First-principles data

At the HSE06 level, the yttrium-vacancy pair (Y_Hf–V_O) in ferroelectric orthorhombic hafnium oxide (charge +2, spin 1/2, on the O site with 3 Hf at a mean 2.10 Å, about C1 symmetry, nucleus: Hf with 7 O at 2.08 to 2.23 Å, 2.11 Å from the atom with the most spin) (remark: the electron may be partly the host's own) shows a net spin within the atom's Voronoi cell of -0.007 electrons, a Np↑ − Np↓ in the atom's PAW sphere of -0.001 electrons and a d-orbital spin population in the atom's PAW sphere of -0.007 electrons.

At the r2SCAN on HSE06 geometries level, K on Zn's site in wurtzite ZnO (charge 0, spin 1/2, about Cs symmetry, nucleus: Zn with 4 O at 1.94 to 2.07 Å, 2.07 Å from the atom with the most spin) shows a CQ(⁶⁷Zn) of 19.4 MHz and a net spin within the atom's Voronoi cell of 0.010 electrons.